When Y2GeO5 in P21/c is calculated with r²SCAN, the shear modulus is 49.0 GPa, the Young's modulus is 130 GPa, the Poisson ratio is 0.32, the density is 5.10 g/cm³, the hydrostatic bulk modulus is 114 GPa and the universal anisotropy index is 2.6. In experiments on Y2GeO5 (phase not stated), the density is 4.83 g/cm³.